formula, system, theory, CN_eff(Si), mean bond length of silicon atoms [Å], CN_eff(Hf), mean bond length of hafnium atoms [Å], CN_eff(Ti), mean bond length of titanium atoms [Å]
"silicon and titanium co-doped HfO2, antipolar orthorhombic phase (Pbca), at 6.25% and 6.25% of cation sites, respectively", "fully relaxed, single Hf28Si2Ti2O64 SQS", r2SCAN+rVV10, 4.8, 1.766, 6.7, 2.127, 6.0, 2.016